{"compound": "AgMg2GeSe4", "space_group": "I-42m", "method": "r2SCAN+rVV10", "average partial charge on silver by Bader partitioning [e]": 0.31, "average partial charge on magnesium by Bader partitioning [e]": 1.65, "average partial charge on germanium by Bader partitioning [e]": 0.84, "average partial charge on selenium by Bader partitioning [e]": -1.11}
{"compound": "K2PaTe3", "space_group": "C2/m", "method": "r2SCAN+rVV10", "average partial charge on potassium by Bader partitioning [e]": 0.79, "average partial charge on protactinium by Bader partitioning [e]": 1.94, "average partial charge on tellurium by Bader partitioning [e]": -1.18}
{"compound": "In2CrCl4 (indium chromium chloride)", "space_group": "I4/mmm", "method": "r2SCAN+U+rVV10", "average partial charge on indium by Bader partitioning [e]": 0.83, "average partial charge on chromium by Bader partitioning [e]": 1.37, "average partial charge on chlorine by Bader partitioning [e]": -0.76}
{"compound": "Fr2AgAlF6 (francium silver aluminum fluoride)", "space_group": "Fm-3m", "method": "r²SCAN", "average partial charge on francium by Bader partitioning [e]": 0.94, "average partial charge on silver by Bader partitioning [e]": 0.81, "average partial charge on aluminum by Bader partitioning [e]": 2.63, "average partial charge on fluorine by Bader partitioning [e]": -0.89}
{"compound": "Ba-La-Mg compound Ba2LaMg9", "space_group": "R-3m", "method": "r²SCAN", "average partial charge on barium by Bader partitioning [e]": 0.91, "average partial charge on lanthanum by Bader partitioning [e]": 1.14, "average partial charge on magnesium by Bader partitioning [e]": -0.33}
{"compound": "C16H13NO4S", "space_group": "P-1", "method": "r2SCAN+rVV10", "average partial charge on carbon by Bader partitioning [e]": 0.13, "average partial charge on hydrogen by Bader partitioning [e]": 0.11, "average partial charge on oxygen by Bader partitioning [e]": -1.29, "average partial charge on nitrogen by Bader partitioning [e]": -1.44, "average partial charge on sulfur by Bader partitioning [e]": 3.14}
{"compound": "Fe3Al2Ge", "space_group": "P63/mmc", "method": "r²SCAN", "average partial charge on iron by Bader partitioning [e]": -0.54, "average partial charge on aluminum by Bader partitioning [e]": 1.22, "average partial charge on germanium by Bader partitioning [e]": -0.83}
{"compound": "Y4As3 (yttrium arsenide)", "space_group": "R-3m", "method": "r2SCAN+rVV10", "average partial charge on yttrium by Bader partitioning [e]": 1.45, "average partial charge on arsenic by Bader partitioning [e]": -1.94}
{"compound": "Cs2SrCeO4 (cesium strontium cerium oxide)", "space_group": "P2/m", "method": "r²SCAN", "average partial charge on cesium by Bader partitioning [e]": 0.79, "average partial charge on strontium by Bader partitioning [e]": 1.57, "average partial charge on cerium by Bader partitioning [e]": 2.27, "average partial charge on oxygen by Bader partitioning [e]": -1.36}
{"compound": "Na2CaCeTe4 (sodium calcium cerium telluride)", "space_group": "P2/m", "method": "r2SCAN+rVV10", "average partial charge on sodium by Bader partitioning [e]": 0.85, "average partial charge on calcium by Bader partitioning [e]": 1.46, "average partial charge on cerium by Bader partitioning [e]": 1.72, "average partial charge on tellurium by Bader partitioning [e]": -1.22}
{"compound": "Ba-Pd-Ga compound BaPd4Ga6", "space_group": "P-6m2", "method": "r²SCAN", "average partial charge on barium by Bader partitioning [e]": 1.24, "average partial charge on palladium by Bader partitioning [e]": -0.78, "average partial charge on gallium by Bader partitioning [e]": 0.32}
{"compound": "PdSBrCl", "space_group": "P-1", "method": "r2SCAN+rVV10", "average partial charge on palladium by Bader partitioning [e]": 0.53, "average partial charge on sulfur by Bader partitioning [e]": -0.03, "average partial charge on bromine by Bader partitioning [e]": -0.04, "average partial charge on chlorine by Bader partitioning [e]": -0.46}
{"compound": "CuCoV2O7 (copper cobalt vanadium oxide)", "space_group": "P1", "method": "r2SCAN+U", "average partial charge on copper by Bader partitioning [e]": 1.27, "average partial charge on cobalt by Bader partitioning [e]": 1.51, "average partial charge on vanadium by Bader partitioning [e]": 2.31, "average partial charge on oxygen by Bader partitioning [e]": -1.06}
{"compound": "Ba20Al5Ru7O44 (barium aluminum ruthenium oxide)", "space_group": "Pm", "method": "r²SCAN", "average partial charge on barium by Bader partitioning [e]": 1.59, "average partial charge on aluminum by Bader partitioning [e]": 2.55, "average partial charge on ruthenium by Bader partitioning [e]": 1.95, "average partial charge on oxygen by Bader partitioning [e]": -1.32}
{"compound": "Nb3V(PO4)6", "space_group": "P1", "method": "r2SCAN+U", "average partial charge on niobium by Bader partitioning [e]": 3.03, "average partial charge on vanadium by Bader partitioning [e]": 2.14, "average partial charge on phosphorus by Bader partitioning [e]": 3.92, "average partial charge on oxygen by Bader partitioning [e]": -1.45}
{"compound": "Ca4PuTe5 (calcium plutonium telluride)", "space_group": "I4/mmm", "method": "r2SCAN+rVV10", "average partial charge on calcium by Bader partitioning [e]": 1.47, "average partial charge on plutonium by Bader partitioning [e]": 1.37, "average partial charge on tellurium by Bader partitioning [e]": -1.45}